DFT results

formula, space group, functional, remark, result
Ca2ISb, "R-3m, No. 166", SCAN+rVV10, -, calculated VBM–CBM gap 1.37 eV
Cd2MgSTe2, "Cm, No. 8", PET-OMAD-S (machine-learned potential), without LO-TO splitting, highest Γ-point phonon frequency 333 cm⁻¹
Hf2S4Br3Cl, P1, SevenNet-0+D3(BJ) (machine-learned potential), -, frequency of the lowest Γ-point optical mode (negative values denote imaginary frequencies) 59.61 cm⁻¹
SbScSr, "P4/nmm, No. 129", PBEsol, -, "C33 64.18 GPa; C44 25.64 GPa; isotropically averaged Drude plasma energy 1.962 eV; free-carrier plasma energy in the ab plane 2.014 eV; bare c-axis plasma frequency ω_p,c 1.853 eV; orientationally averaged ρλ figure of merit 26.34 10⁻¹⁶ Ω m²"